| crystal | system | method | remark | h_F above the clean-surface top atomic plane [angstrom] | nearest-neighbor F–Si distance [angstrom] | nearest-neighbor F–Zr distance [angstrom] | distance d_F–F to the nearest neighbouring F of the overlayer [angstrom] | Bader effective charge of F [e] |
|---|---|---|---|---|---|---|---|---|
| subsurface F interstitial at the Si-terminated ZrSi2(021) surface | axes c < a < b, the most weakly bound atom of an adsorbed layer of 4.9 F atoms/nm² (3 per cell), with the others left on the surface, most stable site up to 2.58 Å deep | rev-vdW-DF2 | metastable, as a structure with another adatom moved lies lower | -2.83 | 1.75 | 2.17 | 3.85 | -0.95 |